First-principles data

Task: estimate the SevenNet-l3i5+D3(BJ) (machine-learned potential) result for ScAl3N4 (Cm).
Answer: cell volume per atom 11.3 Å^3/atom

Q: What does PBE+D3(BJ) give for the neutral F_i defect in ZnCdO2 (P-4m2) (calculated in a cell of 32 atoms)?
A: The theoretical energy of the lowest unoccupied state relative to the highest occupied state is 0.000 eV.

Q: What does PBE+D3(BJ) give for a sheet of Mo3WSSe7 (Cm) (number of layers: 1)?
A: The energy of cleavage is 0.56 J m⁻².

Task: estimate the SevenNet-l3i5+D3(BJ) (machine-learned potential) result for Bi3SbSeTe5 (Cm).
Answer: lowest zone-centre optic mode frequency (negative when imaginary) 25.39 1/cm

Task: estimate the PBE+U result for TiHf2ZrO8 (C222).
Answer: cell volume per atom 13.8 Å^3/atom

Task: estimate the DFT-PBE result for BaSrHf2O6 (Fm-3m).
Answer: electron effective mass 0.48 m0

Task: estimate the DFT-r2SCAN result for the P_Se defect (site 1 of 3) in ZnCd4Se5 (I-4m2) (with 20% phosphorus).
Answer: unit cell dimension a 4.162 Å, c-axis length 30.96 Å, average nearest-neighbor distance at the 4-coordinate dopant site 2.550 Å and relative change in volume per atom -2.798 %

Task: estimate the PBE+U result for tetragonal zircon BiVO4 (I41/amd).
Answer: theoretical VBM–CBM gap 3.04 eV

Q: What does DFT-PBE give for perovskite strontium chromite (remark: doubtful)?
A: The DOS within ~0.4 eV of EF is 0.554 states/eV per atom.

Q: What does DFT (LDA) give for the (010) surface of α-PbF2 (Pnma) (7.7 Å film) (remark: doubtful: it includes the strain energy of another functional's geometry)?
A: The surface formation energy is 0.40 J m⁻².

Q: What does rSCAN give for wurtzite aluminum monophosphide (11-20) (3.9 Å thick film) (remark: doubtful: it includes the strain energy of another functional's geometry)?
A: The surface formation energy is 0.78 J m⁻².

Task: estimate the DFT-PBE result for the (010) surface of Si2GeN4 (P21/m) (5.9 Å film).
Answer: E_vac − E_VBM 6.17 eV

Q: What does DFT-PBEsol give for BaPCl (0 1 0) (Cc) (4.7 Å thick film)?
A: The mean distance to the closest neighbouring atom is 2.521 Å, the extent of the slab's atomic coordinates along the surface normal is 3.086 Å and the shortest interatomic distance is 2.217 Å.

Q: What does DFT-PBE give for Ga substituting for Si in Si4C3Ge (I-42m) (1 in 16)?
A: The substitutional energy is 0.98 eV.

Task: estimate the DFT-PBE result for GaIn2P2As (1 0 0) (Imm2) (4.2 Å thick film).
Answer: theoretical VBM–CBM gap 1.80 eV

Task: estimate the SevenNet-0 (machine-learned potential) result for Zr3Hf2N5 (C2/m).
Answer: ΔHf -1.75 eV/atom

Task: estimate the PBE+D3 result for a sheet of arsenic (Cmce) (thickness of 2 layers).
Answer: E_vac − E_VBM 4.44 eV

Q: What does PBE+D3(BJ) give for a sheet of HfPtS4 (P2/m) (3 layers) (remark: doubtful: the cells may differ in a second way, such as a distortion that only some of them made, so their differences needn't come from the stated change)?
A: The E_vac − E_VBM is 6.02 eV.

Task: estimate the DFT-PBEsol result for Si3GeSn2 (1 0 0) (Imm2) (H-terminated 4.1 Å slab).
Answer: EA 3.57 eV

Task: estimate the vdW-DF2 result for PbFCl-type SrFCl (1 0 0) (10.4 Å thick film) (remark: doubtful: it includes the strain energy of another functional's geometry).
Answer: surface formation energy 0.67 J m⁻²

Q: What does DFT-PBEsol give for a (001) film of Co2Ni2Cu (about 12 Å thick (on the ordered crystal's own axes), with Pt for the outermost Co)?
A: The DOS within ~0.2 eV of EF is 1.339 states/eV per atom, the spin polarization near EF is -52.00 % and the maximum local spin moment is 1.693 μ_B.

Q: What does DFT-PBE give for the (111) surface of fluorite-type PtAl2 (Fm-3m) (10.2 Å film)?
A: The work function φ is 4.19 eV.

Task: estimate the DFT-r2SCAN result for RuTiO4 (0 1 0) (Cmmm) (13.2 Å thick film).
Answer: DOS within ~0.2 eV of EF 0.325 states/eV per atom, spin polarization near EF -87.07 % and maximum local spin moment 1.115 μ_B

Q: What does DFT-PBEsol give for a neutral Bi interstitial in Ag3In2BiO6 (C2/m) (36-atom cell, from the pure elements)?
A: The ΔEf is 2.16 eV.

Q: What does DFT-r2SCAN give for L12 PtFe3 (1 1 1) (8.5 Å thick film)?
A: The theoretical VBM–CBM gap is 0.00 eV.

Q: What does DFT (LDA) give for the (100) surface of MnP-type NiSi (Pnma) (10.4 Å film)?
A: The work function φ is 5.06 eV.
Experimentally, NiSi (Pnma) has a work function of 4.84 eV (approximate value).

Q: What does PBE+D3(BJ) give for a sheet of HfZrSe2Te2 (C2/m) (2 layers)?
A: The mean distance to the closest neighbouring atom is 2.743 Å, the thickness t measured between outermost atomic centres is 10.24 Å and the avg. interlayer spacing is 6.457 Å.

Task: estimate the DFT-r2SCAN result for VTi2Hf2N5 (Imm2).
Answer: DOS within ~0.4 eV of EF 0.417 states/eV per atom and spin polarization near EF 10.05 %

Q: What does HSE06@PBE give for aluminum(III) oxide (11-20) (R-3) (7.2 Å thick film)?
A: The EA is 3.26 eV.
Measurements on Al2O3 (phase not stated) find an electron affinity of 1.92 eV.

Task: estimate the DFT-PBE result for Pb2Cd2CuAu (1 1 0) (F222) (7.1 Å thick film) (remark: doubtful).
Answer: DOS within ~0.2 eV of EF 0.418 states/eV per atom

Task: estimate the r2SCAN+rVV10 result for Sn substituting for Zr in Hf3ZrN4 (Pm-3m) (1 in 4).
Answer: DOS within ~0.4 eV of EF 0.306 states/eV per atom

Task: estimate the r2SCAN+D4 result for the (110) surface of rock-salt RbBr (Fm-3m) (14.9 Å film) (remark: doubtful: it includes the strain energy of another functional's geometry).
Answer: surface formation energy 0.25 J m⁻²